Calculated properties

When a wurtzite AlN(0001) slab between two HfN(110) contacts held at equal potential (8 cation planes thick, rock-salt HfN strained to fit the film, abrupt single-domain model, at the interface that the polarization points away from) is calculated with r²SCAN+rVV10 (remark: not checked against measurements), the interface distance d from the film's terminal cations to the electrode's first atomic layer is 2.77 Å, the out-of-plane buckling of the electrode's atomic layer adjacent to the film is 0.61 Å, the net charge of the nearer electrode half by Bader partitioning, normalised to interface area is 4.76 e/nm², the ⟨q$_{Bader}$⟩ of the film's outermost N atoms is -2.24 e and the furthest extent of the film's nitrogen beyond its last cation layer towards the electrode is 0.84 Å.
When a shorted capacitor of polar (Pca21) Hf0.5Zr0.5O2 (001) between Ta-ended TaN(111) electrodes (8 cation planes thick, ordered alloy, rock-salt TaN strained to fit the film, abrupt single-domain model, polarization counted from cubic fluorite, with 1 O added for each outermost cation at its top interface, polarized away from the top interface, at the interface that the polarization points toward) is calculated with r²SCAN+rVV10 (remark: not checked against measurements), the interface distance d from the film's terminal cations to the electrode's first atomic layer is 2.54 Å, the out-of-plane buckling of the electrode's atomic layer adjacent to the film is 0.53 Å, the net charge of the nearer electrode half by Bader partitioning, normalised to interface area is 1.60 e/nm², the ⟨q$_{Bader}$⟩ of the film's outermost O atoms is -1.33 e and the furthest extent of the film's oxygen beyond its last cation layer towards the electrode is 1.36 Å.
When (0001)-oriented wurtzite Zn$_{0.67}$Mg$_{0.33}$O between short-circuited aluminum-terminated RuAl(001) electrodes (8 cation planes thick, ordered alloy with zigzag chains of the rarer cation, CsCl-type RuAl strained to fit the film, abrupt single-domain model, at the interface that the polarization points toward) is calculated with r²SCAN+rVV10 (remark: not checked against measurements; the electrode is strained by up to 5.9%; the film reconstructed here), the interface distance d from the film's terminal cations to the electrode's first atomic layer is 2.37 Å, the out-of-plane buckling of the electrode's atomic layer adjacent to the film is 0.30 Å, the net charge of the nearer electrode half by Bader partitioning, normalised to interface area is 2.03 e/nm², the ⟨q$_{Bader}$⟩ of the film's outermost O atoms is -1.46 e and the furthest extent of the film's oxygen beyond its last cation layer towards the electrode is 0.36 Å.
When a short-circuited RuAl(110)/Hf$_{0.5}$Zr$_{0.5}$O$_{2}$(001)/RuAl(110) capacitor with a ferroelectric Pca2_1 film (8 cation planes thick, ordered alloy, CsCl-type RuAl strained to fit the film, abrupt single-domain model, polarization counted from cubic fluorite, with 1/2 O removed for each outermost cation at its top interface, polarized toward the top interface, at the interface that the polarization points toward) is calculated with r²SCAN+rVV10 (remark: not checked against measurements; the film reconstructed here), the interface distance d from the film's terminal cations to the electrode's first atomic layer is 2.37 Å, the out-of-plane buckling of the electrode's atomic layer adjacent to the film is 0.47 Å, the net charge of the nearer electrode half by Bader partitioning, normalised to interface area is -3.62 e/nm², the ⟨q$_{Bader}$⟩ of the film's outermost O atoms is -1.34 e and the furthest extent of the film's oxygen beyond its last cation layer towards the electrode is 0.68 Å.
We ran r²SCAN+rVV10 on a wurtzite Al$_{0.67}$Sc$_{0.33}$N (0001) film on a Pt(111) bottom contact and under a W(110) top contact, electrodes shorted (8 cation planes thick, ordered alloy with zigzag chains of the rarer cation, fcc Pt and bcc W strained to fit the film, abrupt single-domain model, polarized toward the top interface, at the interface that the polarization points away from) (remark: not checked against measurements; an electrode reconstructed) and found that its interface distance d from the film's terminal cations to the electrode's first atomic layer is 2.56 Å, its out-of-plane buckling of the electrode's atomic layer adjacent to the film is 0.43 Å, its net charge of the nearer electrode half by Bader partitioning, normalised to interface area is 0.52 e/nm², its ⟨q$_{Bader}$⟩ of the film's outermost N atoms is -1.83 e and its furthest extent of the film's nitrogen beyond its last cation layer towards the electrode is 0.50 Å.
We ran r²SCAN+rVV10 on a metal-ferroelectric-metal stack of (001)-oriented P4mm BaTiO$_{3}$ and Pt(001) electrodes at zero bias (17 cation planes thick, ending in BaO, fcc Pt strained to fit the film, abrupt single-domain model, with La in place of all the outermost cations at its top interface, polarized away from the top interface, at the interface that the polarization points away from) (remark: not checked against measurements) and found that its interface distance d from the film's terminal cations to the electrode's first atomic layer is 2.71 Å, its out-of-plane buckling of the electrode's atomic layer adjacent to the film is 0.00 Å, its net charge of the nearer electrode half by Bader partitioning, normalised to interface area is -2.49 e/nm², its ⟨q$_{Bader}$⟩ of the film's outermost O atoms is -1.27 e and its furthest extent of the film's oxygen beyond its last cation layer towards the electrode is 0.04 Å.